Computed values

WMoS3Se, two-dimensional (2D) nanosheet; GFN1-xTB (tight binding); calculated lowest direct band-gap energy E_dir 1.754 eV
Sn2SeS3, two-dimensional (2D) nanosheet, both in-plane lattice constants changed by +1.5%; HSE06@PBE; calculated lowest direct band-gap energy E_dir 2.009 eV
YPbSbI2 (P-6m2, #187); rVV10; calculated lowest direct band-gap energy E_dir 0.460 eV
4H-ZnS (P63mc), started as P63mc; GW (G0W0@PBE); calculated lowest direct band-gap energy E_dir 3.175 eV [lab value: band gap = 3.85 eV (4H)]
Mg5S3Se2 (R3m); PBE; calculated lowest direct band-gap energy E_dir 2.690 eV
Si2GeO6 (C222, #21), +2.4% (100) biaxial strain, out-of-plane dimension fixed; HSE06@PBE; calculated lowest direct band-gap energy E_dir 6.028 eV
LuTaO4 (P-4m2, #115); PBEsol; calculated lowest direct band-gap energy E_dir 2.829 eV
MgSn5O6 (Cm); SCAN; calculated lowest direct band-gap energy E_dir 1.494 eV